First-principles data

When the (101) surface of Sr3Mg2 (P4/mmm) (12.3 Å film) is calculated with HISS (remark: doubtful: it includes the strain energy of another functional's geometry), the surface energy per unit area is 0.5 J/m².

We ran DFT-PBEsol on the (101) surface of Li2GeF6 (P42/mnm) (8.1 Å film) and found that its surface energy per unit area is 0.3 J/m².

When the tetragonal Hg3Se4Sn (100) surface (I-42m) (12.5 Å thick film) is calculated with r²SCAN+D3(BJ)-ATM+SOC (remark: doubtful: it includes the strain energy of another functional's geometry), the surface energy per unit area is 0.3 J/m².

We ran PBEsol+SOC on the tetragonal CsCuF3 (100) surface (P4/mbm) (6.4 Å thick film) (remark: doubtful: it includes the strain energy of another functional's geometry) and found that its surface energy per unit area is 0.2 J/m².

We ran DFT-PBEsol on the tetragonal CoMoRh2 (100) surface (I4/mmm) (5.6 Å thick film) and found that its surface energy per unit area is 3.2 J/m².

We ran PET-OMat-S (machine-learned potential) on the tetragonal CrKNa2O4 (100) surface (I-42m) (5.7 Å thick film) and found that its surface energy per unit area is 0.4 J/m².

When the (110) surface of Ta2Ru (P4/mmm) (6.7 Å film) is calculated with DFT-PBEsol, the surface energy per unit area is 2.7 J/m².

When the rhombohedral HfPd3 (0001) surface (R-3m) (4.6 Å thick film) is calculated with DFT-PBEsol, the surface energy per unit area is 1.9 J/m².

We ran SevenNet-l3i5 (machine-learned potential) on the orthorhombic IrO4Ru (010) surface (Cmmm) (12.6 Å thick film) and found that its surface energy per unit area is 1.1 J/m².

When the monoclinic Au3GaSn (010) surface (P21/m) (4.2 Å thick film) is calculated with WC (remark: doubtful: it includes the strain energy of another functional's geometry), the surface energy per unit area is 0.9 J/m².

When the cubic AlIrLiTa (110) surface (F-43m) (15.1 Å thick film) is calculated with PET-MAD-S 1.6 (machine-learned potential), the surface energy per unit area is 1.9 J/m².

We ran MACE-MPA-0 (machine-learned potential) on the monoclinic Ge3MoSiW (010) surface (Cm) (9.8 Å thick film) and found that its surface energy per unit area is 2.0 J/m².

When the (11-20) surface of Sc2SiS (R-3m) (7.4 Å film) is calculated with PET-OMat-S (machine-learned potential), the surface energy per unit area is 1.2 J/m².

When the (010) surface of NbCoGe (Pnma) (7.4 Å film) is calculated with DFT-PBEsol, the surface energy per unit area is 2.8 J/m².

We ran DFT (r2SCAN) on the tetragonal Ir5Pt (110) surface (P4/mmm) (5.8 Å thick film) and found that its surface energy per unit area is 2.9 J/m².

We ran MACE-MPA-0 (machine-learned potential) on the monoclinic BrHK2O (100) surface (P21/m) (6.3 Å thick film) and found that its surface energy per unit area is 0.2 J/m².

When the tetragonal Ag4Se5Te (110) surface (I4/m) (6.2 Å thick film) is calculated with rMS-RPBEl (remark: doubtful: it includes the strain energy of another functional's geometry), the surface energy per unit area is 0.3 J/m².

We ran r²SCAN+D3(BJ)+SOC on the tetragonal Cu4MoPt5 (101) surface (P4/mmm) (10.9 Å thick film) (remark: doubtful: it includes the strain energy of another functional's geometry) and found that its surface energy per unit area is 2.7 J/m².

We ran PET-OMat-S (machine-learned potential) on the (010) surface of Ba2SrAl2As4 (C2/m) (6.2 Å film) and found that its surface energy per unit area is 0.7 J/m².

When the hexagonal MoN3Ta2 (11-20) surface (P-6m2) (7.3 Å thick film) is calculated with r²SCAN+rVV10 (remark: doubtful: it includes the strain energy of another functional's geometry), the surface energy per unit area is 3.1 J/m².

When the hexagonal B3Ir (11-20) surface (P63/mmc) (4.4 Å thick film) is calculated with TM (remark: doubtful: it includes the strain energy of another functional's geometry), the surface energy per unit area is 2.5 J/m².

When the α-sodium metavanadate (001) surface (11.1 Å thick film) is calculated with MACE-MPA-0 (machine-learned potential), the surface energy per unit area is 0.5 J/m².

When the (100) surface of Lu2TlF7 (Cmmm) (6.9 Å film) is calculated with r²SCAN+SOC (remark: doubtful: it includes the strain energy of another functional's geometry), the surface energy per unit area is 0.5 J/m².

We ran DFT (LDA) on the monoclinic AgBi2ClS3 (010) surface (P21/m) (7.9 Å thick film) (remark: doubtful: it includes the strain energy of another functional's geometry) and found that its surface energy per unit area is 0.7 J/m².